Simulation summary

Calculations on the CHF2CF2CHF + H⁻ channel of DEA to gaseous CHF2CF2CH2F (parent molecule: 1,1,2,2,3-pentafluoropropane) with ωB97M-V//ωB97X-D3(BJ) (remark: not checked against measurements) yield a thermochemical threshold energy at 0 K of 3.51 eV.
Calculations on the bound vacancy–sulfur pair in Rh (space group Fm-3m) (vacancies in equilibrium, under 1 bar of S2, if no compound forms) with PBEsol on rescaled r2SCAN geometries (remark: not checked against measurements) yield a log10 of the solubility in S atoms per host atom (100 °C) of -6.6, a log10 of the solubility in S atoms per host atom (400 °C) of -5.2 and a log10 of the solubility in S atoms per host atom (800 °C) of -4.5.
Calculations on La on Al's site in a stack of amorphous Al2O3 between W(110) electrodes with 6.2 more O per nm² (9.5 Å from the electrode's outer plane at interface 1, in the amorphous Al2O3, at a site bonded to 5 O, 8.8×10¹³ per cm²) with LAK (remark: one site in one model; includes a wider rearrangement of the stack; not checked against measurements) yield a formation energy at the electrode's Fermi level (against double hcp La and fcc Al) of -0.79 eV.
With HSE06 (partly with r2SCAN force constants) + T-matrix and Boltzmann transport, we obtain for fluorine substituting for oxygen in monoclinic HfO2 (threefold O site, charge -1, no free-carrier scattering, 1e20 defects/cm³, 300 K, relaxation-time approximation) (remark: the same calculation in r2SCAN missed its lab check on dopants that give free carriers; the defect's scattering is probably a little low; the change in the bonds probably reaches beyond the atoms calculated; the host's anharmonic force constants fit less well than usual) a phonon frequency (below which 50% of the heat is carried) of 2.2 THz and a phonon mean free path (below which 50% of the heat is carried) of 43 nm.